Computed values

ruthenium monosilicide in Pm-3m, cubic, shear plane (110), shear direction [001], isotropic tension held at 2 GPa, remaining stresses relaxed, with the hydrostatically expanded crystal as the stress and strain reference by r2SCAN => bond distance r_Ru–Si (bond with the largest elongation, shear strain 0%) 2.529 Å, bond distance r_Ru–Si (bond with the largest elongation, shear strain 1.4%) 2.546 Å, bond distance r_Ru–Si (bond with the largest elongation, shear strain 3.5%) 2.572 Å, bond distance r_Ru–Si (bond with the largest elongation, shear strain 7%) 2.622 Å, bond distance r_Ru–Si (bond with the largest elongation, shear strain 10.5%) 2.679 Å